First-principles data

When Ti3CoNi2 in No. 164 is calculated with DFT (r2SCAN), the net magnetization is 0.22 Bohr magnetons per atom.
When PtInGe in No. 129 is calculated with DFT (r2SCAN), the total DOS at the Fermi energy calculated with SOC is 0.34 per eV per atom.
We ran DFT (r2SCAN) on Hf2MoB2 in No. 71 and found that its D(E_F) is 0.40 per eV per atom.
We ran DFT (r2SCAN) on Hf2TaAl in No. 123 and found that its total DOS at the Fermi energy calculated with SOC is 0.90 per eV per atom and its cohesive energy per atom with spin-orbit coupling (SOC) is 5.97 eV per atom.
When Ba4TiIr3O12 in R-3m is calculated with DFT (r2SCAN), the number of electrons in occupied 2p states per O atom is 5.0 and the mean energy of the filled oxygen 2p states measured from the Fermi level is -3.92 eV.
We ran DFT (r2SCAN) on CaIrZn in No. 74 and found that its ⟨q_Bader⟩(Ca) is 1.32 e, its ⟨q_Bader⟩(Ir) is -1.31 e and its ⟨q_Bader⟩(Zn) is -0.01 e.
We ran hybrid DFT (HSE06) on CsSr2Br5 in Immm and found that its calculated band gap is 5.15 eV.
When Zr2Ni3Pt3 in No. 47 is calculated with DFT (r2SCAN), the cell volume per atom is 14.7 A^3/atom.
When CsVF4 in P2/c is calculated with r2SCAN+U, the K_0 is 40 GPa.
When the 99Ru Mössbauer spectrum of Nb6CrRu5 in Cmmm is calculated with DFT (r2SCAN), the ⟨δ⟩ relative to Ru metal is 0.04 mm/s.
We ran DFT (r2SCAN) on La2AgAu2 in No. 127 and found that its unscreened free-carrier plasma energy ħω_p is 3.91 eV, its lowest unscreened intraband plasma energy over electric-field directions is 3.69 eV, its lowest plasmon energy ħω_pl is 11.19 eV, its Q_LSP (−ε′/ε″) at 633 nm is 0.71, its percentage of solar radiation absorbed by an opaque slab is 38 % and its VLT (10 nm film) is 45 %.
When WP2O7 in No. 205 is calculated with hybrid DFT (HSE06), the largest absolute integrated magnetization in any W atomic sphere is 0.94 μ_B.
We ran r2SCAN+U on Co2PaOsO8 in Cmmm and found that its m_h* (∥ c) is 0.73 mₑ and its hole effective mass along the b axis is 1.0 mₑ.
When Ca3AlO in No. 221 is calculated with DFT (r2SCAN), the interband part of Im ε(ω) at a photon energy of 0.5 eV is 3.4, the interband part of Im ε(ω) at a photon energy of 0.75 eV is 1.5, the interband part of Im ε(ω) at a photon energy of 1 eV is 1.1, the interband part of Im ε(ω) at a photon energy of 1.25 eV is 1.7, the interband part of Im ε(ω) at a photon energy of 1.5 eV is 3.4 and the interband part of Im ε(ω) at a photon energy of 2 eV is 5.3.
We ran DFT (r2SCAN) on AmZn3P3 in No. 63 and found that its mean energy of the filled phosphorus 3p states measured from the Fermi level is -2.73 eV.
When LaY4Rh5 in No. 123 is calculated with DFT (r2SCAN), the d_NN(Y–Rh) is 2.94 Å and the d_NN(La–Rh) is 3.10 Å.